{"compound": "CH₃CH(CH₃)NH₂(ads) on NiSi(111) with Ni/Si termination", "method": "detailed balance with unit sticking on RPBE//rev-vdW-DF2", "remark": "the same calculation in rev-vdW-DF2 missed its lab check on binding energies", "base-10 logarithm of the desorption rate constant in s⁻¹ at 200 °C": 9.7, "base-10 logarithm of the desorption rate constant in s⁻¹ at 300 °C": 10.9, "base-10 logarithm of the desorption rate constant in s⁻¹ at 400 °C": 11.8}
{"compound": "H2O adsorbed on Ir(211)", "method": "detailed balance with unit sticking on rev-vdW-DF2", "remark": "this method missed its lab check on binding energies", "base-10 logarithm of the desorption rate constant in s⁻¹ at 200 °C": 7.8, "base-10 logarithm of the desorption rate constant in s⁻¹ at 300 °C": 9.0, "base-10 logarithm of the desorption rate constant in s⁻¹ at 400 °C": 9.7}
{"compound": "H₂O adsorbed on Si-terminated PtSi(011) (axes b < a < c)", "method": "detailed balance with unit sticking on r2SCAN+rVV10//rev-vdW-DF2", "remark": "the same calculation in rev-vdW-DF2 missed its lab check on binding energies", "base-10 logarithm of the desorption rate constant in s⁻¹ at 200 °C": 8.5, "base-10 logarithm of the desorption rate constant in s⁻¹ at 300 °C": 9.7, "base-10 logarithm of the desorption rate constant in s⁻¹ at 400 °C": 10.4}
{"compound": "AlI adsorbed on Al/Rh-terminated RhAl(110)", "method": "detailed balance with unit sticking on RPBE//rev-vdW-DF2", "remark": "the same calculation in rev-vdW-DF2 missed its lab check on binding energies", "base-10 logarithm of the desorption rate constant in s⁻¹ at 200 °C": -11.6, "base-10 logarithm of the desorption rate constant in s⁻¹ at 300 °C": -6.7, "base-10 logarithm of the desorption rate constant in s⁻¹ at 400 °C": -3.4}
{"compound": "bromine adatom on γ-phase TiAl(110) with Al as the outermost layer", "method": "detailed balance with unit sticking on RPBE//rev-vdW-DF2", "remark": "the same calculation in rev-vdW-DF2 missed its lab check on binding energies", "base-10 logarithm of the desorption rate constant in s⁻¹ at 200 °C": -14.8, "base-10 logarithm of the desorption rate constant in s⁻¹ at 300 °C": -9.8, "base-10 logarithm of the desorption rate constant in s⁻¹ at 400 °C": -6.3}
{"compound": "adsorbed MoOCl₄ on β-phase Mo₂N(001) with a mixed Mo–N termination", "method": "detailed balance with unit sticking on rev-vdW-DF2", "remark": "this method missed its lab check on binding energies; some starts fell apart, so it may be short-lived", "base-10 logarithm of the desorption rate constant in s⁻¹ at 200 °C": -47.7, "base-10 logarithm of the desorption rate constant in s⁻¹ at 300 °C": -36.2, "base-10 logarithm of the desorption rate constant in s⁻¹ at 400 °C": -28.1}
{"compound": "Si2H6 adsorbed on Mo(321)", "method": "detailed balance with unit sticking on rev-vdW-DF2", "remark": "this method missed its lab check on binding energies; some starts fell apart, so it may be short-lived", "base-10 logarithm of the desorption rate constant in s⁻¹ at 200 °C": -12.9, "base-10 logarithm of the desorption rate constant in s⁻¹ at 300 °C": -7.8, "base-10 logarithm of the desorption rate constant in s⁻¹ at 400 °C": -4.2}
{"compound": "adsorbed CH₃CCH on the Ni-terminated (100) surface of δ-Ni₂Si (axis convention b < a < c)", "method": "detailed balance with unit sticking on RPBE//rev-vdW-DF2", "remark": "the same calculation in rev-vdW-DF2 missed its lab check on binding energies", "base-10 logarithm of the desorption rate constant in s⁻¹ at 200 °C": 5.9, "base-10 logarithm of the desorption rate constant in s⁻¹ at 300 °C": 7.9, "base-10 logarithm of the desorption rate constant in s⁻¹ at 400 °C": 9.2}
{"compound": "Si(CH3)3(N(C(CH3)(NCH3))(CH3)) adsorbed on Co(0001)", "method": "detailed balance with unit sticking on rev-vdW-DF2", "remark": "this method missed its lab check on binding energies", "base-10 logarithm of the desorption rate constant in s⁻¹ at 200 °C": 6.7, "base-10 logarithm of the desorption rate constant in s⁻¹ at 300 °C": 9.2, "base-10 logarithm of the desorption rate constant in s⁻¹ at 400 °C": 11.0}
{"compound": "Al(N(CH3)2)2(iPr-amd) adsorbed on Al-terminated θ-CuAl2(001)", "system": "iPr-amd: N,N'-diisopropylacetamidinate", "method": "detailed balance with unit sticking on r2SCAN+rVV10//rev-vdW-DF2", "remark": "the same calculation in rev-vdW-DF2 missed its lab check on binding energies", "base-10 logarithm of the desorption rate constant in s⁻¹ at 200 °C": -2.4, "base-10 logarithm of the desorption rate constant in s⁻¹ at 300 °C": 1.9, "base-10 logarithm of the desorption rate constant in s⁻¹ at 400 °C": 4.9}
{"compound": "SiCl₄/Rh(211)", "method": "detailed balance with unit sticking on optB88-vdW//rev-vdW-DF2", "remark": "the same calculation in rev-vdW-DF2 missed its lab check on binding energies", "base-10 logarithm of the desorption rate constant in s⁻¹ at 200 °C": 6.9, "base-10 logarithm of the desorption rate constant in s⁻¹ at 300 °C": 8.4, "base-10 logarithm of the desorption rate constant in s⁻¹ at 400 °C": 9.4}
{"compound": "AlH2(iPr-amd) adsorbed on Al/Ni-terminated NiAl(110)", "system": "iPr-amd: N,N'-diisopropylacetamidinate", "method": "detailed balance with unit sticking on r2SCAN+rVV10//rev-vdW-DF2", "remark": "the same calculation in rev-vdW-DF2 missed its lab check on binding energies", "base-10 logarithm of the desorption rate constant in s⁻¹ at 200 °C": -10.1, "base-10 logarithm of the desorption rate constant in s⁻¹ at 300 °C": -5.2, "base-10 logarithm of the desorption rate constant in s⁻¹ at 400 °C": -1.8}
{"compound": "NO adsorbed on Si-terminated C54-TiSi2(111)", "method": "detailed balance with unit sticking on rev-vdW-DF2", "remark": "this method missed its lab check on binding energies", "base-10 logarithm of the desorption rate constant in s⁻¹ at 200 °C": -10.7, "base-10 logarithm of the desorption rate constant in s⁻¹ at 300 °C": -5.8, "base-10 logarithm of the desorption rate constant in s⁻¹ at 400 °C": -2.4}
{"compound": "CpAl(CH₃CH(CH₂)CH₃)2 on Al/Sc-terminated Al₃Sc(111)", "method": "detailed balance with unit sticking on r2SCAN+rVV10//rev-vdW-DF2", "remark": "the same calculation in rev-vdW-DF2 missed its lab check on binding energies", "base-10 logarithm of the desorption rate constant in s⁻¹ at 200 °C": 2.8, "base-10 logarithm of the desorption rate constant in s⁻¹ at 300 °C": 5.7, "base-10 logarithm of the desorption rate constant in s⁻¹ at 400 °C": 7.7}
{"compound": "CH₃NH₂/RuSi(110) (CsCl-type, Ru/Si-terminated)", "method": "detailed balance with unit sticking on optB88-vdW//rev-vdW-DF2", "remark": "the same calculation in rev-vdW-DF2 missed its lab check on binding energies", "base-10 logarithm of the desorption rate constant in s⁻¹ at 200 °C": 5.4, "base-10 logarithm of the desorption rate constant in s⁻¹ at 300 °C": 7.3, "base-10 logarithm of the desorption rate constant in s⁻¹ at 400 °C": 8.6}
{"compound": "NHNH/Ru(10-15)", "method": "detailed balance with unit sticking on optB88-vdW//rev-vdW-DF2", "remark": "the same calculation in rev-vdW-DF2 missed its lab check on binding energies", "base-10 logarithm of the desorption rate constant in s⁻¹ at 200 °C": -14.1, "base-10 logarithm of the desorption rate constant in s⁻¹ at 300 °C": -8.5, "base-10 logarithm of the desorption rate constant in s⁻¹ at 400 °C": -4.7}
{"compound": "SiHCl3 adsorbed on Si-terminated CoSi2(111)", "method": "detailed balance with unit sticking on rev-vdW-DF2", "remark": "this method missed its lab check on binding energies", "base-10 logarithm of the desorption rate constant in s⁻¹ at 200 °C": 12.4, "base-10 logarithm of the desorption rate constant in s⁻¹ at 300 °C": 12.9, "base-10 logarithm of the desorption rate constant in s⁻¹ at 400 °C": 13.2}
{"compound": "SiBr₃N(CH₃)₂ adsorbate on Mo₅Si₃(110), Si-terminated", "method": "detailed balance with unit sticking on optB88-vdW//rev-vdW-DF2", "remark": "the same calculation in rev-vdW-DF2 missed its lab check on binding energies", "base-10 logarithm of the desorption rate constant in s⁻¹ at 200 °C": 10.1, "base-10 logarithm of the desorption rate constant in s⁻¹ at 300 °C": 11.4, "base-10 logarithm of the desorption rate constant in s⁻¹ at 400 °C": 12.3}
{"compound": "N₂H₄ on N-terminated ε-TaN(10-11)", "method": "detailed balance with unit sticking on r2SCAN+rVV10//rev-vdW-DF2", "remark": "the same calculation in rev-vdW-DF2 missed its lab check on binding energies", "base-10 logarithm of the desorption rate constant in s⁻¹ at 200 °C": -5.5, "base-10 logarithm of the desorption rate constant in s⁻¹ at 300 °C": -1.5, "base-10 logarithm of the desorption rate constant in s⁻¹ at 400 °C": 1.2}
{"compound": "SiCl₂ on Si-terminated TiSi(210) (b < c < a setting)", "method": "detailed balance with unit sticking on rev-vdW-DF2", "remark": "this method missed its lab check on binding energies", "base-10 logarithm of the desorption rate constant in s⁻¹ at 200 °C": -8.4, "base-10 logarithm of the desorption rate constant in s⁻¹ at 300 °C": -4.0, "base-10 logarithm of the desorption rate constant in s⁻¹ at 400 °C": -1.0}
{"compound": "SiF₃I adsorbed on the Si-terminated (10-11) surface of hexagonal MoSi₂", "method": "detailed balance with unit sticking on rev-vdW-DF2", "remark": "this method missed its lab check on binding energies", "base-10 logarithm of the desorption rate constant in s⁻¹ at 200 °C": 13.0, "base-10 logarithm of the desorption rate constant in s⁻¹ at 300 °C": 13.5, "base-10 logarithm of the desorption rate constant in s⁻¹ at 400 °C": 13.8}
{"compound": "Al(CH₃CH(CH₂)CH₃)Cl₂ adspecies on the Al-terminated (100) surface of RuAl", "method": "detailed balance with unit sticking on optB88-vdW//rev-vdW-DF2", "remark": "the same calculation in rev-vdW-DF2 missed its lab check on binding energies", "base-10 logarithm of the desorption rate constant in s⁻¹ at 200 °C": -7.0, "base-10 logarithm of the desorption rate constant in s⁻¹ at 300 °C": -2.6, "base-10 logarithm of the desorption rate constant in s⁻¹ at 400 °C": 0.4}
{"compound": "WF₃ on Si-terminated tetragonal WSi₂(112)", "method": "detailed balance with unit sticking on RPBE//rev-vdW-DF2", "remark": "the same calculation in rev-vdW-DF2 missed its lab check on binding energies; some starts fell apart, so it may be short-lived", "base-10 logarithm of the desorption rate constant in s⁻¹ at 200 °C": -11.3, "base-10 logarithm of the desorption rate constant in s⁻¹ at 300 °C": -6.2, "base-10 logarithm of the desorption rate constant in s⁻¹ at 400 °C": -2.6}
{"compound": "Al(C₂H₅)₂F(ads) on CoAl(110) with Al/Co termination", "method": "detailed balance with unit sticking on rev-vdW-DF2", "remark": "this method missed its lab check on binding energies; some starts fell apart, so it may be short-lived", "base-10 logarithm of the desorption rate constant in s⁻¹ at 200 °C": 0.3, "base-10 logarithm of the desorption rate constant in s⁻¹ at 300 °C": 3.6, "base-10 logarithm of the desorption rate constant in s⁻¹ at 400 °C": 5.8}